Calculated properties

compound  space group  case  method  remark  result
monoclinic ZrO2  #14  As_O, charge +2, spin 1/2, on the O site with 3 Zr at a mean 2.09 Å, about C1 symmetry, nucleus: O with 3 Zr at 2.04 to 2.15 Å, 2.67 Å from the atom with the most spin  r2SCAN on HSE06 geometries  this charge is never the stable one; in a test radical the isotropic part was over 25% off the all-electron value  a_iso(¹⁷O) -17.1 MHz; A_dip(¹⁷O) (A∥ = A_iso + 2A_dip) -6.62 MHz
bare TiN(100)  -  reaction [C2H3O2]* + Hf(NMe2)4 → NMe2* + [C2H3O2]Hf(NMe2)3* (Hf(NMe2)4 = tetrakis(dimethylamido)hafnium) at a full inhibitor layer of acetic acid (bound by AcOH → C2H3O2* + ½ H2; 5.6 per nm²), less one molecule per cell,, 1.78 nm² cell  rev-vdW-DF2//r2SCAN+rVV10  not checked against measurements; its electronic state is in doubt  activation energy from the adsorbed state 1.20 eV
bare TiN(100) versus amorphous Si3N4 with 4.3 NH2 and 4.3 NH per nm²  -  initial uptake of RuO4 after the inhibitor acetylacetone (enol) (100 Pa; a layer with a one-molecule gap in each cell wherever it stays), precursor at 10 Pa  transition-state theory on rev-vdW-DF2//r2SCAN+rVV10 (no better than guessing on published processes)  this method missed its lab check on sticking probabilities; first steps on ideal surfaces, not a film's selectivity; one patch of a glass that a learned potential made; the limits are for a further step that takes 1 s or no time; the slab has a lower form; this approach missed its lab check on selectivity; uptake on TiN(100) is rough  lower limit of lg(r_TiN(100)/r_Si3N4) at 350 °C 7.8; upper bound on log10(r_TiN(100)/r_Si3N4) at 350 °C 10.1
Ti2N  #136  W diffusion by exchange with a vacancy, on Ti's site, paired with a vacancy of Ti  optB86b-vdW on r2SCAN geometries  not checked against measurements; activation energies built on it missed their lab check  migration energy for three-dimensional diffusion 3.47 eV; maximum saddle-point energy of the dopant-moving jumps, with the lowest dopant–vacancy pair as zero 3.47 eV
bare Ag(111)  -  ordered monolayer of the phosphonic acid C12H27O3P (R-PO(OH)2 → RPO3H* + ½ H2, R = dodecyl), 4.63 molecules per nm², 1 per cell  optB88-vdW on rev-vdW-DF2 geometries  not checked against measurements; noisy by about 0.05 eV  work function of the surface without the monolayer 4.79 eV
AlHF2(a) → AlF2(a) + H(a) on CoAl(110)-Al/Co  -  -  RPBE//rev-vdW-DF2  this method puts whole depositions too far uphill  surface reaction energy ΔE, each adsorbate in its own cell -0.05 eV
bare rutile SnO2(110)  -  surface O atom (bonded to 2 Sn; level with the surface's top heavy atom; one of 6 alike)  r2SCAN ΔSCF on r2SCAN+rVV10 geometries  its lab check passed, but had no case like this  O 1s binding energy (referenced to the vacuum level, calibrated to one measured line) 535.38 eV; oxygen 1s core-electron binding energy shift (ΔCEBE) from the same level in the substrate -1.56 eV; initial-state term of ΔE_B(O 1s) relative to the substrate line -1.55 eV; final-state (screening) contribution to the O 1s binding energy shift from the substrate line -0.01 eV
amorphous Ta2O5 with 4.7 OH per nm²  -  reaction O-[C5H13O2Si]* + Hf(NMe2)4 → O-Hf(NMe2)3* + [C5H13O2Si]NMe2 (Hf(NMe2)4 = tetrakis(dimethylamido)hafnium) at a full inhibitor layer of trimethoxy(propyl)silane (bound by Si(nPr)(OMe)3 + H* → SiC5H13O2* + CH4O; 1.6 per nm²), 1.27 nm² cell, gas at 10 Pa  transition-state theory on HSE06-D3(BJ)//r2SCAN+rVV10  not checked against measurements; an unconfirmed saddle; one patch of a glass that a learned potential made; the slab has a lower form; with estimated vibrations  log10 of the surface reaction rate constant relative to the adsorbed state, k in s⁻¹, T = 250 °C -13.1
amorphous Si3N4 with 4.3 NH2 and 4.3 NH per nm²  -  reaction RuO4 → RuO4* (in which the surface's Si-N bond parts) at a full inhibitor layer of acetic acid (bound by AcOH + NH2* → C2H3O2* + NH3; 4.3 per nm²), less one molecule per cell,, 1.16 nm² cell  HSE06-D3(BJ)//r2SCAN+rVV10  not checked against measurements; from a constrained structure, not a true saddle; its edge-sharing tetrahedra may be unusually reactive; one patch of a glass that a learned potential made; other bonds change too; the slab has a lower form; the true top may be higher  transition-state energy relative to the separated reactants 0.49 eV; activation energy from the adsorbed state 1.12 eV; ΔE_TS, inhibited minus uninhibited surface, each at its best site -0.06 eV
Si–C bond cleavage by aqueous F⁻ in the low-k organosilicate cluster model Si(OSiH3)(OH)2-CH3  -  3 further explicit waters, etchant at 1 mol/L, associative path  LC-ωPBE-D3(BJ)/SMD//B3LYP-D4  this method missed its lab check  overall free-energy barrier ΔG‡ (25 °C, largest climb from the reactants or any earlier minimum) 179.7 kJ mol⁻¹; log10 of the Eyring rate constant per bond (s⁻¹) at 25 °C and 1 M etchant -18.7
O-vacancy defect near the interface of an amorphous Al2O3 film on amorphous InGaZnO4  -  6.4 Å into the amorphous InGaZnO4 from interface 1, total charge 0, reaction: the O vacancy + H2 → 2 H on its cations  r2SCAN + harmonic transition-state theory  one path at one site in one model; an end point may not be fully relaxed; more than one step, with one saddle converged; only H's modes are counted, with one too many at the saddle; no tunnelling; not checked against measurements  ratio of forward rate constants for H and D, k_f(H)/k_f(D), at 125 °C 2.8; ratio of forward rate constants for H and D, k_f(H)/k_f(D), at 400 °C 1.9
amorphous InGaZnO4 generated with a cooling rate of 270 K/ps  -  Ga atom (bonded to 4 O; 3.01 Å from the defect) at an O vacancy (charge 0; the missing O was bonded to 1 In and 2 Ga; nearest metals Ga at 1.7 Å, In at 2.0 Å, Ga at 2.1 Å, Ga at 3.0 Å and Zn at 3.3 Å)  HSE06 on r2SCAN geometries  such values missed their lab check; a learned potential made the glass; the sign means little, as η is near 1  gallium-71 quadrupolar coupling C_Q 21.0 MHz
gaseous Zr(C14H20NSi2)(NMe2) (C14H20NSi2 has SMILES C[Si](C)([N-][Si](C)(C)[c-]1cccc1)[c-]1cccc1)  -  from the crystal with space group P21/c, 4 formula units per primitive cell  rev-vdW-DF2  -  dipole moment μ 1.07 D; mean bond length ⟨d(Zr–N)⟩ 2.132 Å; mean bond length ⟨d(Zr–C)⟩ 2.545 Å
single Cu adatom on 1 ML pseudomorphic Ag/Mo(110)  -  -  transition-state theory on PBEsol with r2SCAN+rVV10's prefactor  not checked against measurements; the clean slab's structure differs between functionals; the added element's arrangement is assumed; the prefactor is assumed, and may be tenfold off  site-exchange rate per path with a top-layer atom, 25 °C 0.00036 s⁻¹; site-exchange rate per path with a top-layer atom, 100 °C 0.54 s⁻¹; site-exchange rate per path with a top-layer atom, 250 °C 2200 s⁻¹; site-exchange rate per path with a top-layer atom, 400 °C 230000 s⁻¹
diamond-cubic Ge  Fd-3m  Zn on Ge's site, in its lowest form at each charge  HSE06  -  V_rel (q = -2, E_F = VBM) 3.1 Å³; Ω_rel for q = -2 with E_F at the conduction-band minimum -13.2 Å³; dΔE_f/dε for (001) in-plane biaxial strain (positive in tension), q = -2, ε_F = 0 at the VBM -18 meV/%; dE^f/dε under [110] uniaxial tension, charge state -2, E_F = E_V -9 meV/%
Ti(CH3CH(CH3)O)(CH3C(CH3)O) adsorbed on Si-terminated C49-TiSi2(021) (axes a < c < b)  -  -  rev-vdW-DF2  the surface itself rearranges  shortest interfacial Ti–Si bond, adsorbate Ti to surface Si 2.45 Å; shortest Ti-Ti bond length at the adsorbate/surface interface 3.12 Å; shortest interfacial C–Si bond, adsorbate C to surface Si 1.98 Å; shortest interfacial O–Ti bond, adsorbate O to surface Ti 2.36 Å; length of the C–C bond in the adsorbed state 1.52 Å; max. Ti-O bond length (adsorbate) 1.95 Å
uncovered Cu(111) compared with a NH2/NH3 (3:1)-terminated AlN(0001) surface, one group per top Al atom  -  initial uptake of HfCl4 after the inhibitor acetic acid (100 Pa; a layer with a one-molecule gap in each cell wherever it stays), precursor at 10 Pa  transition-state theory on r2SCAN+rVV10 (no better than guessing on published processes)  this method missed its lab check on sticking probabilities; first steps on ideal surfaces, not a film's selectivity; this approach missed its lab check on selectivity; uptake on Cu(111) is rough  log10 of the uptake selectivity for Cu(111) over AlN (ratio of rates) at 150 °C 0.0; log10 of the uptake selectivity for Cu(111) over AlN (ratio of rates) at 250 °C 0.0; log10 of the uptake selectivity for Cu(111) over AlN (ratio of rates) at 350 °C 0.2
the aqueous cleavage of the Ti-O bond of Ti(OH)3-OTi(OH)3 (a cluster model of TiO2) by HO2⁻ (keeping its O-O bond)  -  3 further explicit waters, etchant at 1 mol/L, a path on which the metal first binds the new group  LC-ωPBE-D3(BJ)/SMD//B3LYP-D4  this method missed its lab check; includes the metal's uptake of water; the metal may hold too few waters; forms with a further bridge, which can be much lower, were left out  free energy of intermediate 3 with respect to the isolated reactants at 25 °C (bond not yet cleaved, metal bearing a new group other than water) -67.2 kJ mol⁻¹; ΔG_TS4 relative to the sum of the isolated reactants (H transfer, T = 25 °C) -30.6 kJ mol⁻¹; Gibbs energy of the fourth intermediate relative to the separated reactants (with the bond whole and a new group other than water on the metal, 25 °C) -54.2 kJ/mol; relative free energy ΔG of the Ti–O bond-breaking transition state TS5 at 25 °C (separated reactants taken as zero) -24.1 kJ mol⁻¹; G_rel of the product complex (25 °C, reference: infinitely separated reactants) -40.3 kJ mol⁻¹
ordered Hf0.5Zr0.5O2  #2  Cr_Hf, an ordered alloy  DD-RSH-CAM  -  nearest-neighbour Cr–O distance, charge state +1 1.83 Å; Cr displacement from the ideal lattice site, charge state +1 0.36 Å; nearest-neighbour Cr–O distance, charge state 0 1.79 Å; Cr displacement from the ideal lattice site, charge state 0 0.28 Å; nearest-neighbour Cr–O distance, charge state -1 1.92 Å; Cr displacement from the ideal lattice site, charge state -1 0.26 Å
amorphous In-Ga-Zn oxide (In:Ga:Zn = 5:1:6)  -  O atom (bonded to 1 In and 2 Zn at 1.93 to 2.09 Å), defect-free, quenched sample 3  r²SCAN  such values missed their lab check; a learned potential made the glass  ¹⁷O NMR quadrupolar coupling parameter C_Q -5.09 MHz; EFG asymmetry parameter η 0.67
clean 2×1-reconstructed Si(001) surface  -  band of the rock of PH2 bonded to Si (one mode per cell) at the reacting site after the step PH3(g) → PH2* + H* (at the two atoms of one dimer (bare Si and bare C)), 2.4 nm² cell  r2SCAN+rVV10  not checked against measurements; this method's intensities are noisy on Si and Ge, and weak ones by twofold or more; the product may have lower forms  IR band intensity per simulation cell (electric field along the surface normal) 0.3 km/mol
amorphous SiO2 with a methylated surface, used as a model of SiOCH, having 2.8 Si-CH3 and 1.4 OH per square nanometer  -  reaction O-[C5H10F3Si]* + Ru(EtCp)2 → O-Ru(EtCp)* + [C5H10F3Si]EtCp (Ru(EtCp)2 = bis(ethylcyclopentadienyl)ruthenium) at a full inhibitor layer of (dimethylamino)dimethyl(3,3,3-trifluoropropyl)silane (bound by SiMe2(C2H4CF3)(NMe2) + H* → SiC5H10F3* + C2H7N; 0.7 per nm²), 1.45 nm² cell  rev-vdW-DF2//r2SCAN+rVV10  not checked against measurements; a higher saddle may lie on the way; from a constrained structure, not a true saddle; one patch of a glass that a learned potential made; the slab may have a lower form  transition-state energy relative to the separated reactants 2.72 eV; activation energy from the adsorbed state 3.39 eV
Cr on W's site beside O on Se's site in free-standing monolayer 2H-WSe2  -  -  r2SCAN+rVV10  a lower bound, as the guest's own compounds aren't counted; not checked against measurements  charge-neutral defect formation energy for tungsten-rich growth, with chromium from the body-centered cubic metal and oxygen from O2 gas -1.89 eV; charge-neutral defect formation energy for selenium-rich growth, with chromium from the body-centered cubic metal and oxygen from O2 gas -2.70 eV
amorphous In-Ga-Zn oxide (In:Ga:Zn = 3:1:1)  -  In atom (bonded to 5 O; 2.50 Å from the defect) at an O vacancy holding one H (charge -1; as H on metal; the missing O was bonded to 3 In and 1 Ga; nearest metals Ga at 1.4 Å, In at 2.0 Å, In at 2.5 Å, In at 3.6 Å and Ga at 3.9 Å)  HSE06 on r2SCAN geometries  such values missed their lab check, which had only other elements; a learned potential made the glass; metals trap two of the electrons, and in HSE06 such forms are almost never as stable as charge +1  ¹¹⁵In NMR quadrupolar coupling parameter C_Q -225 MHz
reaction of adsorbed Co(CH2CHCH2)(CO)3 with adsorbed H to form adsorbed Co(CO)3 and adsorbed CH3CHCH2 on the Si-terminated (111) facet of CoSi2  -  -  r2SCAN+rVV10//rev-vdW-DF2  this method puts whole depositions too far uphill; an adsorbed state has a lower form, perhaps behind a barrier  surface reaction energy ΔE, each adsorbate in its own cell -1.72 eV
the gas-phase reaction MoF5 → MoF4 + F  -  -  PBE0-D3(BJ)  -  molar enthalpy of reaction at 298 K 383.2 kJ mol⁻¹; reaction entropy at 298 K and 1 bar 138 J/(mol K)
bare (0001)-oriented ruthenium surface  -  surface Ru atom (bonded to H and 9 Ru; level with the adsorbate-free surface's top heavy atom; one of 4 alike) beside the adsorbed product of the step Ru(dmbd)(CO)3 → C9H9O3Ru* + H* (Ru(dmbd)(CO)3 dissociates at a C-H bond of one of the diene's methyls; dmbd = 2,3-dimethylbutadiene), coverage 0.99 per nm²  RPBE ΔSCF on r2SCAN+rVV10 geometries  its lab check passed, but had no case like this; the product may have lower forms  Ru 3d5/2 BE (vs. E_F, one-point calibration to experiment) 279.65 eV; ruthenium 3d5/2 core-electron binding energy shift (ΔCEBE) from the same level in the substrate -0.35 eV
rutile MgF2  -  Si_F  HSE06  -  nearest-neighbour Si–Mg distance, charge state -3 2.38 Å; Si displacement from the ideal lattice site, charge state -3 1.36 Å
Al-substituted SiGe (F-43m, 0.926% Al occupancy on the Si site, 2.2×10²⁰ cm⁻³)  -  ordered alloy, periodic array of neutral dopants, at the undoped r2SCAN lattice, no spin-orbit coupling  TASK on r2SCAN geometries  the same calculation in HSE06 missed its lab check  calculated dopant-induced band-gap change ΔE_g between host-derived band edges -0.022 eV
N-substituted t-phase ZrO2 (space group P42/nmc), 6.25% of anion sites N, 3.12% of O sites vacant for charge compensation  -  stress-free, Zr32O58N4 cell  r²SCAN  the same calculation in r2SCAN+rVV10 missed its lab check; the polar phase is strongly distorted; a more distorted form of the stress-free polar phase is lower  ΔE vs. Pca2_1 -17.1 meV per formula unit
a-Al2O3 with a surface OH coverage of 7.2 per nm²  -  reaction [C2H3O2]* + MoCp2H2 → H* + [C2H3O2]MoH(C5H5)2* (MoCp2H2 = bis(cyclopentadienyl)dihydridomolybdenum) at a full inhibitor layer of acetic acid (bound by AcOH + OH* → C2H3O2* + H2O; 5.4 per nm²), less one molecule per cell,, 1.11 nm² cell, gas at 10 Pa  transition-state theory on ωB97M-V//r2SCAN+rVV10  not checked against measurements; from a constrained structure, not a true saddle; one patch of a glass that a learned potential made; the product can fall back, so it assumes a further step that takes 1 s; the reference layer relaxed to a lower form; the slab has a lower form; with estimated vibrations  log10 of the net rate per site in s⁻¹ at 150 °C, ignoring competing reactions -26.1; log10 of the net rate per site in s⁻¹ at 250 °C, ignoring competing reactions -23.8; log10 of the net rate per site in s⁻¹ at 350 °C, ignoring competing reactions -22.2
F* + SiH4* → HF* + SiH3* on Ru/Si-terminated CsCl-type RuSi(110)  -  -  harmonic transition-state theory on rev-vdW-DF2  this method missed its lab check on barriers  log10 of the forward reaction rate per site in s⁻¹ at unit coverages and 200 °C 0.5; log10 of the forward reaction rate per site in s⁻¹ at unit coverages and 300 °C 2.7; log10 of the forward reaction rate per site in s⁻¹ at unit coverages and 400 °C 4.3; log10 of the reverse rate coefficient in s⁻¹ per surface site at 300 °C, for unit coverages of the reacting species 8.5